First-principles data

1. takedaite (Ca₃(BO₃)₂): PBEsol, Reuss's bound at 300 K Reuss-averaged bulk modulus at 300 K (PBEsol) 75.9 GPa
2. KNa₄Ca₄(AsO₄)₄F in I4̄, tetragonal: PBEsol, Reuss's bound at 300 K Reuss-averaged bulk modulus at 300 K (PBEsol) 59.6 GPa
3. PdHg in P63/mmc: PBEsol, Reuss's bound at 300 K Reuss-averaged bulk modulus at 300 K (PBEsol) 107.2 GPa
4. LaTiSbO₆ in P6₃22, hexagonal: PBEsol, Reuss's bound at 300 K Reuss-averaged bulk modulus at 300 K (PBEsol) 135.6 GPa
5. MnNiAl₂ in P4/mmm, tetragonal: PBEsol, Reuss's bound at 300 K Reuss-averaged bulk modulus at 300 K (PBEsol) 147.6 GPa
6. Zn₅Be₄Fe₃Si₆O₂₄ in P1, triclinic: PBEsol, Reuss's bound at 300 K Reuss-averaged bulk modulus at 300 K (PBEsol) 135.2 GPa